Calculated properties

When MgNi3Zn4 (P4/mmm) is calculated with DFT (r2SCAN), the resistivity times mean free path along worst axis is 11.6 ×10⁻¹⁶ Ω m². We ran DFT (r2SCAN) on Hf3TiIn intermetallic (Cmcm, #63) and found that its resistivity times mean free path along worst axis is 35.9 ×10⁻¹⁶ Ω m². When CrMn2 (P-3m1) is calculated with DFT (r2SCAN), the resistivity times mean free path along worst axis is 13.4 ×10⁻¹⁶ Ω m². We ran DFT (r2SCAN) on Sc2Mn3Co intermetallic (Cmcm, #63) and found that its resistivity times mean free path along worst axis is 26.3 ×10⁻¹⁶ Ω m² and its spin polarisation of current is 12 %. We ran DFT (r2SCAN) on Ho2Ni12P7 (P-6) and found that its resistivity times mean free path along worst axis is 60.0 ×10⁻¹⁶ Ω m². When the calcium platinum silicide CaPtSi2 (Cmcm, #63) is calculated with DFT (r2SCAN), the resistivity times mean free path along worst axis is 30.8 ×10⁻¹⁶ Ω m². We ran DFT (r2SCAN) on Sc3Ag2Zn intermetallic (P-3m1, #164) and found that its resistivity times mean free path along worst axis is 14.9 ×10⁻¹⁶ Ω m². We ran r²SCAN+rVV10 on Hf4SnTe5 (C2/m) and found that its resistivity times mean free path along worst axis is 63.1 ×10⁻¹⁶ Ω m².